First-principles data

In8P3As5 [R3m], neutral P-on-In antisite (site 2 of 8), 48-atom cell
functional: HSE06
remark: doubtful
total spin moment m$_{s}$ of the cell: 0.500 μ_B
largest atomic spin magnetic moment: 0.067 μ_B

CaP$_{2}$N$_{4}$ [Cc, No. 9], neutral nitrogen vacancy (site 2 of 4), supercell of 28 atoms
functional: r²SCAN
total spin moment m$_{s}$ of the cell: 1 μ_B
largest atomic spin magnetic moment: 0.110 μ_B

4H-GeC, neutral germanium vacancy (site 2 of 2), supercell of 32 atoms
functional: LDA
remark: doubtful
total spin moment m$_{s}$ of the cell: 0.436 μ_B
largest atomic spin magnetic moment: 0.128 μ_B

BiNbO$_{4}$ [C2/c, No. 15], tungsten at the niobium position, substituted fraction x = 1/4
functional: LDA
remark: doubtful: the moment doesn't fit the electron count, so bands are partly filled on this k-mesh
total spin moment m$_{s}$ of the cell: 0.530 μ_B
largest atomic spin magnetic moment: 0.343 μ_B

ferroelectric LiNbO3 [R3c], Cr substituting for Nb, 1 in 8
functional: GAM
total spin moment m$_{s}$ of the cell: 1 μ_B
largest atomic spin magnetic moment: 1.144 μ_B

In$_{3}$Al$_{2}$P$_{3}$Sb$_{2}$ [Cm, No. 8], neutral phosphorus vacancy (next to 1 Al and 3 In), supercell of 30 atoms
functional: B1WC
remark: doubtful
total spin moment m$_{s}$ of the cell: 0.500 μ_B
largest atomic spin magnetic moment: 0.111 μ_B

BeGePAs [I2$_{1}$2$_{1}$2$_{1}$, No. 24], neutral beryllium-on-arsenic antisite defect, supercell of 64 atoms
functional: r²SCAN
total spin moment m$_{s}$ of the cell: 1 μ_B
largest atomic spin magnetic moment: 0.180 μ_B

Cd$_{3}$Hg$_{2}$Se$_{4}$Te [P1, No. 1], copper at the mercury position (next to 2 Se and 2 Te), substituted fraction x = 1/6
functional: HSE06
remark: doubtful
total spin moment m$_{s}$ of the cell: 0.500 μ_B
largest atomic spin magnetic moment: 0.136 μ_B

alpha-NiMoO$_{4}$, arsenic at the nickel position (site 2 of 2), substituted fraction x = 1/4
functional: AM05
total spin moment m$_{s}$ of the cell: 5 μ_B
largest atomic spin magnetic moment: 1.385 μ_B

K$_{2}$LaO$_{6}$I [Fm-3m, No. 225], neutral iodine vacancy, supercell of 40 atoms
functional: LDA
remark: doubtful
total spin moment m$_{s}$ of the cell: 0.049 μ_B
largest atomic spin magnetic moment: 0.004 μ_B

HfGeO4 [I41/a], Ru substituting for Hf, 1 in 4
functional: r²SCAN
total spin moment m$_{s}$ of the cell: 2 μ_B

Hg$_{3}$Zn$_{5}$S$_{3}$Se$_{5}$ [P3m1, No. 156], silver at the mercury position (next to 4 S), substituted fraction x = 1/9
functional: r2SCAN+rVV10
remark: doubtful
total spin moment m$_{s}$ of the cell: 0.249 μ_B
largest atomic spin magnetic moment: 0.039 μ_B

Cs$_{2}$ScCl$_{5}$ [P4/mmm, No. 123], magnesium at the scandium position, substituted fraction x = 1/4
functional: vdW-DF2
remark: doubtful: the moment doesn't fit the electron count, so bands are partly filled on this k-mesh
total spin moment m$_{s}$ of the cell: 0.855 μ_B
largest atomic spin magnetic moment: 0.178 μ_B

HfTi$_{3}$O$_{8}$ [Immm, No. 71], fluorine at the oxygen position (site 2 of 3), substituted fraction x = 1/32
functional: optB88-vdW
total spin moment m$_{s}$ of the cell: 0.930 μ_B
largest atomic spin magnetic moment: 0.126 μ_B

Mn$_{2}$Fe$_{3}$PtNi$_{2}$ [Pm, No. 6], neutral iron-on-platinum antisite defect, supercell of 32 atoms
functional: PBEsol
remark: doubtful: a reported test of magnetic order or of stability may not show what is said of it
total spin moment m$_{s}$ of the cell: 31.16 μ_B
largest atomic spin magnetic moment: 2.572 μ_B

CoAg$_{3}$C$_{6}$N$_{6}$ [P-31m, No. 162], neutral silver vacancy, supercell of 32 atoms
functional: r2SCAN+rVV10
total spin moment m$_{s}$ of the cell: 0.984 μ_B
largest atomic spin magnetic moment: 0.243 μ_B

AgAlTe$_{2}$ [I-42d, No. 122], lutetium at the silver position, substituted fraction x = 1/10
functional: PBEsol+D3
remark: doubtful: the moment doesn't fit the electron count, so bands are partly filled on this k-mesh
total spin moment m$_{s}$ of the cell: 1.573 μ_B
largest atomic spin magnetic moment: 0.504 μ_B

Rb4Zn2PbSn [Amm2], neutral Rb vacancy (site 1 of 2), 32-atom cell
functional: HSE06
remark: doubtful
total spin moment m$_{s}$ of the cell: 1 μ_B

GeTi$_{3}$O$_{8}$ [P2/m, No. 10], hydrogen at the oxygen position (site 1 of 4), x_H = 6.25%
functional: PBEsol
remark: doubtful: the moment doesn't fit the electron count, so bands are partly filled on this k-mesh
total spin moment m$_{s}$ of the cell: 0.503 μ_B
largest atomic spin magnetic moment: 0.167 μ_B

Ba$_{2}$NH [R3m, No. 160], neutral hydrogen vacancy, supercell of 28 atoms
functional: r²SCAN
total spin moment m$_{s}$ of the cell: 1.001 μ_B
largest atomic spin magnetic moment: 0.019 μ_B

ScZn2SbO6 [R3], neutral Sb vacancy, 40-atom cell
functional: r²SCAN
total spin moment m$_{s}$ of the cell: 5 μ_B
largest atomic spin magnetic moment: 0.756 μ_B

Ca$_{4}$TiN$_{4}$ [P-1, No. 2], bismuth at the titanium position, substituted fraction x = 1/4
functional: r2SCAN+rVV10
total spin moment m$_{s}$ of the cell: 1 μ_B
largest atomic spin magnetic moment: 0.386 μ_B

Cs$_{2}$SiF$_{6}$ [Fm-3m, No. 225], antimony at the silicon position, substituted fraction x = 1/4
functional: LDA
total spin moment m$_{s}$ of the cell: 1 μ_B
largest atomic spin magnetic moment: 0.564 μ_B

betaII-Li$_{2}$FeSiO$_{4}$, chromium at the iron position, substituted fraction x = 1/4
functional: PBEsol
total spin moment m$_{s}$ of the cell: 16 μ_B
largest atomic spin magnetic moment: 3.290 μ_B

MgFePO$_{5}$ [P1, No. 1], neutral hydrogen interstitial, supercell of 32 atoms
functional: SCAN
remark: doubtful
total spin moment m$_{s}$ of the cell: 0.276 μ_B
largest atomic spin magnetic moment: 4.009 μ_B

MoCuAl$_{2}$ [P4/mmm, No. 123], neutral copper vacancy, supercell of 32 atoms
functional: HSE06
remark: doubtful
total spin moment m$_{s}$ of the cell: 4.992 μ_B

KV5S8 [C2/m], neutral S vacancy (site 1 of 4), 28-atom cell
functional: HSE06
total spin moment m$_{s}$ of the cell: 22 μ_B
largest atomic spin magnetic moment: 2.315 μ_B

Ca$_{2}$Ga$_{2}$O$_{5}$ [Ima2, No. 46], germanium at the oxygen position (4-fold site), substituted fraction x = 1/20
functional: PBEsol
total spin moment m$_{s}$ of the cell: 2 μ_B
largest atomic spin magnetic moment: 0.565 μ_B

Co$_{4}$ZnGa$_{3}$ [P4/mmm, No. 123], neutral gallium-on-cobalt antisite defect (next to 4 Ga and 4 Zn), supercell of 32 atoms
functional: LDA
remark: doubtful
total spin moment m$_{s}$ of the cell: 0.006 μ_B

Ba$_{2}$La$_{2}$ZnW$_{2}$O$_{12}$ [R-3, No. 148], neutral tungsten interstitial, supercell of 38 atoms
functional: PBEsol
remark: doubtful: the cell isn't fully relaxed
total spin moment m$_{s}$ of the cell: 1.466 μ_B
largest atomic spin magnetic moment: 0.990 μ_B

Cs$_{2}$TlMnCl$_{6}$ [Fm-3m, No. 225], neutral chlorine vacancy, supercell of 40 atoms
functional: HSE12s
total spin moment m$_{s}$ of the cell: 17 μ_B
largest atomic spin magnetic moment: 4.484 μ_B

Hg$_{2}$ZnSTe$_{2}$ [Cm, No. 8], antimony at the tellurium position (site 2 of 4), substituted fraction x = 1/12
functional: r²SCAN
remark: doubtful
total spin moment m$_{s}$ of the cell: 0.250 μ_B
largest atomic spin magnetic moment: 0.047 μ_B